Calculated properties

InGaZnO4 in the amorphous state, Zn atom (bonded to 4 O; 3.77 Å from the defect) at an O vacancy (charge 0; the missing O was bonded to 1 In and 2 Zn; nearest metals Zn at 1.9 Å, In at 1.9 Å, Zn at 2.3 Å, Ga at 2.8 Å and Ga at 3.0 Å) / r²SCAN (remark: not checked against measurements; a learned potential made the glass; with the core hole its sign may differ) / initial-state Zn 1s binding-energy shift (relative to its element's mean in the defect-free film): 0.20 eV / initial-state Zn 1s binding-energy shift (relative to the same atom without the defect): 0.09 eV
In-Ga-Zn oxide (amorphous, 4:2:3 metal atomic ratio), Zn atom (bonded to 4 O and 1 H; to 4 O without the defect; 2.01 Å from the defect) at interstitial H (charge -1; as H on metal; nearest metals Zn at 1.6 Å, Zn at 2.0 Å, Ga at 2.5 Å, In at 3.2 Å and In at 3.2 Å) / r²SCAN (remark: not checked against measurements; a learned potential made the glass; usually not the lowest form at this charge; without the cell's charged background, about 0.2 eV higher per unit of positive charge; with the core hole its sign may differ) / initial-state Zn 1s binding-energy shift (relative to its element's mean in the defect-free film): -0.25 eV / initial-state Zn 1s binding-energy shift (relative to the same atom without the defect): -0.26 eV
In-Ga-Zn oxide (amorphous, 5:1:6 metal atomic ratio), Zn atom (bonded to 4 O; 3.16 Å from the defect) at an O vacancy holding one H (charge -1; as H on metal; the missing O was bonded to 1 In, 1 Ga and 1 Zn; nearest metals Ga at 1.6 Å, In at 2.2 Å, Zn at 2.9 Å, In at 3.3 Å and In at 3.5 Å) / r²SCAN (remark: not checked against measurements; a learned potential made the glass; it may ionize in a larger cell; metals trap two of the electrons, and in HSE06 such forms are almost never as stable as charge +1; without the cell's charged background, about 0.2 eV higher per unit of positive charge; with the core hole its sign may differ) / initial-state Zn 1s binding-energy shift (relative to its element's mean in the defect-free film): -0.21 eV / initial-state Zn 1s binding-energy shift (relative to the same atom without the defect): -0.40 eV
In-Ga-Zn oxide (amorphous, 1:3:6 metal atomic ratio), Zn atom (bonded to 4 O; 2.95 Å from the defect) at an O vacancy holding one H (charge -1; as H on metal; the missing O was bonded to 1 In and 2 Zn; nearest metals Zn at 1.8 Å, In at 2.1 Å, Zn at 2.8 Å, Zn at 2.8 Å and Zn at 3.0 Å) / r²SCAN (remark: not checked against measurements; a learned potential made the glass; it may ionize in a larger cell; metals trap two of the electrons, and in HSE06 such forms are almost never as stable as charge +1; without the cell's charged background, about 0.2 eV higher per unit of positive charge; with the core hole its sign may differ) / initial-state Zn 1s binding-energy shift (relative to its element's mean in the defect-free film): -0.04 eV / initial-state Zn 1s binding-energy shift (relative to the same atom without the defect): 0.09 eV
amorphous GaZnO_x (Ga/Zn = 1/1), Zn atom (bonded to 4 O; 3.97 Å from the defect) at interstitial H (charge -1; as a hydroxyl; nearest metals Ga at 2.2 Å, Ga at 2.4 Å, Zn at 2.4 Å, Zn at 2.6 Å and Zn at 2.7 Å) / r²SCAN (remark: not checked against measurements; a learned potential made the glass; metals trap two of the electrons, and in HSE06 such forms are almost never as stable as charge +1; includes a lasting rearrangement of the glass; without the cell's charged background, about 0.2 eV higher per unit of positive charge; with the core hole its sign may differ) / initial-state Zn 1s binding-energy shift (relative to its element's mean in the defect-free film): -0.42 eV / initial-state Zn 1s binding-energy shift (relative to the same atom without the defect): -0.08 eV
amorphous InZnO_x (In/Zn = 1/2), Zn atom (bonded to 5 O; 3.01 Å from the defect) at an O vacancy (charge +2; the missing O was bonded to 4 In; nearest metals In at 2.1 Å, In at 2.2 Å, In at 2.4 Å, In at 2.8 Å and Zn at 3.0 Å) / r²SCAN (remark: not checked against measurements; a learned potential made the glass; includes a lasting rearrangement of the glass; without the cell's charged background, about 0.2 eV higher per unit of positive charge; with the core hole its sign may differ) / initial-state Zn 1s binding-energy shift (relative to its element's mean in the defect-free film): -0.07 eV / initial-state Zn 1s binding-energy shift (relative to the same atom without the defect): 0.06 eV
In-Ga-Zn oxide (amorphous, 2:1:3 metal atomic ratio), Zn atom (bonded to 3 O; to 4 O without the defect; 1.61 Å from the defect) at an O vacancy (charge 0; the missing O was bonded to 2 In and 2 Zn; nearest metals Zn at 1.6 Å, In at 1.7 Å, In at 2.4 Å, Zn at 2.4 Å and Zn at 3.7 Å) / r²SCAN (remark: not checked against measurements; a learned potential made the glass; with the core hole its sign may differ) / initial-state Zn 1s binding-energy shift (relative to its element's mean in the defect-free film): 0.53 eV / initial-state Zn 1s binding-energy shift (relative to the same atom without the defect): 0.41 eV
amorphous InZnO_x (In/Zn = 1/5), Zn atom (bonded to 4 O; 3.45 Å from the defect) at interstitial H (charge +1; as a hydroxyl; nearest metals Zn at 2.5 Å, Zn at 2.5 Å, Zn at 2.6 Å, Zn at 2.7 Å and Zn at 2.8 Å) / r²SCAN (remark: not checked against measurements; a learned potential made the glass; includes a lasting rearrangement of the glass; without the cell's charged background, about 0.2 eV higher per unit of positive charge; with the core hole its sign may differ) / initial-state Zn 1s binding-energy shift (relative to its element's mean in the defect-free film): -0.03 eV / initial-state Zn 1s binding-energy shift (relative to the same atom without the defect): -0.07 eV
In-Ga-Zn oxide (amorphous, 1:1:4 metal atomic ratio), Zn atom (bonded to 4 O; 3.80 Å from the defect) at an O vacancy (charge 0; the missing O was bonded to 1 Ga and 2 Zn; nearest metals Ga at 1.5 Å, Zn at 1.7 Å, Zn at 1.7 Å, Zn at 3.4 Å and Zn at 3.4 Å) / r²SCAN (remark: not checked against measurements; a learned potential made the glass; with the core hole its sign may differ) / initial-state Zn 1s binding-energy shift (relative to its element's mean in the defect-free film): 0.24 eV / initial-state Zn 1s binding-energy shift (relative to the same atom without the defect): -0.08 eV
In-Ga-Zn oxide (amorphous, 1:3:2 metal atomic ratio), Zn atom (bonded to 4 O; 3.76 Å from the defect) at an O vacancy (charge 0; the missing O was bonded to 1 In and 2 Ga; nearest metals Ga at 1.5 Å, Ga at 1.6 Å, In at 2.7 Å, Zn at 3.3 Å and In at 3.5 Å) / r²SCAN (remark: not checked against measurements; a learned potential made the glass; with the core hole its sign may differ) / initial-state Zn 1s binding-energy shift (relative to its element's mean in the defect-free film): -0.06 eV / initial-state Zn 1s binding-energy shift (relative to the same atom without the defect): 0.00 eV
In-Ga-Zn oxide (amorphous, 2:2:1 metal atomic ratio), Zn atom (neighbours O at 1.98, 1.99, 2.01, 2.06 and 2.27 Å; nearest metal Ga at 2.72 Å), quenched, defect-free, sample ID 4 / r²SCAN (remark: not checked against measurements; a learned potential made the glass) / initial-state Zn 1s binding-energy shift (relative to its element's mean in the defect-free film): -0.38 eV
In-Ga-Zn oxide (amorphous, 2:1:2 metal atomic ratio), Zn atom (bonded to 4 O; to 5 O without the defect; 2.30 Å from the defect) at an O vacancy holding two H (charge +2; as one H on metal and a hydroxyl; the missing O was bonded to 3 In and 1 Ga; nearest metals Ga at 1.8 Å, In at 2.3 Å, In at 2.5 Å, In at 2.5 Å and Ga at 3.6 Å) / r²SCAN (remark: not checked against measurements; a learned potential made the glass; without the cell's charged background, about 0.2 eV higher per unit of positive charge; with the core hole its sign may differ) / initial-state Zn 1s binding-energy shift (relative to its element's mean in the defect-free film): 0.39 eV / initial-state Zn 1s binding-energy shift (relative to the same atom without the defect): 0.43 eV
amorphous In-Ga-Zn oxide (In:Ga:Zn = 5:1:3), Zn atom (bonded to 3 O; to 4 O without the defect; 1.67 Å from the defect) at an O vacancy (charge 0; the missing O was bonded to 1 Ga and 2 Zn; nearest metals Ga at 1.6 Å, Zn at 1.7 Å, Zn at 1.7 Å, Zn at 3.0 Å and Zn at 3.2 Å) / r²SCAN (remark: not checked against measurements; a learned potential made the glass; with the core hole its sign may differ) / initial-state Zn 1s binding-energy shift (relative to its element's mean in the defect-free film): 0.77 eV / initial-state Zn 1s binding-energy shift (relative to the same atom without the defect): 0.91 eV
amorphous InZnO_x (In/Zn = 1/3), Zn atom (bonded to 4 O; 3.21 Å from the defect) at interstitial H (charge -1; as H on metal; nearest metals Zn at 1.6 Å, Zn at 1.9 Å, In at 2.9 Å, Zn at 3.0 Å and Zn at 3.0 Å) / r²SCAN (remark: not checked against measurements; a learned potential made the glass; usually not the lowest form at this charge; without the cell's charged background, about 0.2 eV higher per unit of positive charge; with the core hole its sign may differ) / initial-state Zn 1s binding-energy shift (relative to its element's mean in the defect-free film): 0.25 eV / initial-state Zn 1s binding-energy shift (relative to the same atom without the defect): -0.05 eV
In-Ga-Zn oxide (amorphous, 1:2:1 metal atomic ratio), Zn atom (bonded to 4 O; 3.91 Å from the defect) at interstitial H (charge -1; as H on metal; nearest metals In at 1.8 Å, In at 2.6 Å, In at 3.2 Å, In at 3.4 Å and Ga at 3.4 Å) / r²SCAN (remark: not checked against measurements; a learned potential made the glass; usually not the lowest form at this charge; without the cell's charged background, about 0.2 eV higher per unit of positive charge; with the core hole its sign may differ) / initial-state Zn 1s binding-energy shift (relative to its element's mean in the defect-free film): -0.26 eV / initial-state Zn 1s binding-energy shift (relative to the same atom without the defect): -0.09 eV
amorphous GaZnO_x (Ga/Zn = 2/1), Zn atom (bonded to 3 O; 2.58 Å from the defect) at interstitial H (charge -1; as a hydroxyl; nearest metals Zn at 2.6 Å, Zn at 2.6 Å, Zn at 2.6 Å, Zn at 2.7 Å and Zn at 2.7 Å) / r²SCAN (remark: not checked against measurements; a learned potential made the glass; metals trap two of the electrons, and in HSE06 such forms are almost never as stable as charge +1; includes a lasting rearrangement of the glass; without the cell's charged background, about 0.2 eV higher per unit of positive charge; with the core hole its sign may differ) / initial-state Zn 1s binding-energy shift (relative to its element's mean in the defect-free film): 0.22 eV / initial-state Zn 1s binding-energy shift (relative to the same atom without the defect): -0.35 eV